Computed values

With r2SCAN, we obtain for Gd-155 Moessbauer spectrometry of trigonal CrAg2GdO4 (space group P-3m1) an isomer shift δ at the Gd site referred to a source embedded in SmPd3 of 0.40 mm/s, a Mössbauer quadrupole coupling of gadolinium of 1.93 mm/s, a principal component of the electric field gradient at the gadolinium site of 4.39 ×10²¹ V/m² and an asymmetry parameter η of the Gd EFG tensor of 0.00.
Calculations on Gd-155 Moessbauer spectrometry of monoclinic C12H9GdN2O8 (space group Cc) with r2SCAN+rVV10 yield an isomer shift δ at the Gd site referred to a source embedded in SmPd3 of 0.56 mm/s, a Mössbauer quadrupole coupling of gadolinium of 2.05 mm/s, a principal component of the electric field gradient at the gadolinium site of 4.65 ×10²¹ V/m² and an asymmetry parameter η of the Gd EFG tensor of 0.23.
Calculations on Gd-155 Moessbauer spectrometry of tetragonal NaGdRe4O16·4H2O (space group P-4n2) with r2SCAN yield an isomer shift δ at the Gd site referred to a source embedded in SmPd3 of 0.60 mm/s, a Mössbauer quadrupole coupling of gadolinium of -4.26 mm/s, a principal component of the electric field gradient at the gadolinium site of -9.67 ×10²¹ V/m² and an asymmetry parameter η of the Gd EFG tensor of 0.63.
Calculations on the 155Gd Mössbauer spectrum of TlGdMnS3 (space group Cmcm) with r2SCAN+rVV10 yield an isomer shift δ at the Gd site referred to a source embedded in SmPd3 of 0.51 mm/s, a Mössbauer quadrupole coupling of gadolinium of 3.95 mm/s, a principal component of the electric field gradient at the gadolinium site of 8.97 ×10²¹ V/m² and an asymmetry parameter η of the Gd EFG tensor of 0.44.
With r2SCAN, we obtain for Gd-155 Moessbauer spectrometry of hexagonal Zn6GdLaSi3 (space group P-6) an isomer shift δ at the Gd site referred to a source embedded in SmPd3 of 0.64 mm/s, a Mössbauer quadrupole coupling of gadolinium of -1.54 mm/s, a principal component of the electric field gradient at the gadolinium site of -3.50 ×10²¹ V/m² and an asymmetry parameter η of the Gd EFG tensor of 0.00.
With r2SCAN, we obtain for the 155Gd Mössbauer spectrum of CeGdAs (space group I4/mmm) an isomer shift δ at the Gd site referred to a source embedded in SmPd3 of 0.53 mm/s, a Mössbauer quadrupole coupling of gadolinium of -1.45 mm/s, a principal component of the electric field gradient at the gadolinium site of -3.29 ×10²¹ V/m² and an asymmetry parameter η of the Gd EFG tensor of 0.06.
With r2SCAN+rVV10, we obtain for Gd-155 Moessbauer spectrometry of orthorhombic GdPoI (space group Pmmn) an isomer shift δ at the Gd site referred to a source embedded in SmPd3 of 0.55 mm/s, a Mössbauer quadrupole coupling of gadolinium of 2.10 mm/s, a principal component of the electric field gradient at the gadolinium site of 4.77 ×10²¹ V/m² and an asymmetry parameter η of the Gd EFG tensor of 0.05.
With r2SCAN+rVV10, we obtain for Gd-155 Moessbauer spectrometry of monoclinic GdKGeSe4 (space group P2_1) an isomer shift δ at the Gd site referred to a source embedded in SmPd3 of 0.57 mm/s, a Mössbauer quadrupole coupling of gadolinium of -3.17 mm/s, a principal component of the electric field gradient at the gadolinium site of -7.20 ×10²¹ V/m² and an asymmetry parameter η of the Gd EFG tensor of 0.48.
Calculations on Gd-155 Moessbauer spectrometry of monoclinic Gd4Te3Se4 (space group C2/m) with r2SCAN+rVV10 yield an isomer shift δ at the Gd site referred to a source embedded in SmPd3 of 0.56 mm/s, a Mössbauer quadrupole coupling of gadolinium of 2.17 mm/s, a principal component of the electric field gradient at the gadolinium site of 4.93 ×10²¹ V/m² and an asymmetry parameter η of the Gd EFG tensor of 0.23.